DFT results

Compound, Space group, System, Method, Result, lab value
In4PAsSb2, "R3m, rhombohedral", "-1.5% equibiaxial strain in (0001), other strain components zero", DFT-PBE, "energy relative to the unstrained cell 4.879 meV/atom; mean in-plane stress, positive in tension -1.670 GPa", -
GaAl5P6, Cm, -1.6% uniaxial strain along [010], HSE06@PBE, computed band gap 2.17 eV, -
Pb2BiAsO6, P4/mmm, -, DFT-PBE, density of states at the Fermi level 0.173 states/eV per atom, -
SnSi7C8, "P3m1, trigonal", -, DFT (r2SCAN), energy of formation -0.14 eV/atom, -
pyrite-type HAlO2, -, under uniaxial strain of +2.4% in the [001] direction, DFT (r2SCAN), "hole mass (harmonic mean over directions) 1.128 m_e; energy relative to the unstrained cell 4.814 meV/atom; uniaxial stress, positive in tension 9.283 GPa", -
MnPd2Sb, Fm-3m, on the lattice of MnCo2Sb, PW91, net moment 0.98 μB/atom, unstrained MnPd2Sb (L21): saturation moment per atom = 1.1 μB (spontaneous magnetisation at 4.2 or 5 K)
Hf3BC2, "I4/mmm, tetragonal", -, PET-OMAD-S (machine-learned potential), energy of formation -0.79 eV/atom, -
NiCl2, -, sheet, hybrid DFT (HSE06), ionization energy 7.97 eV, -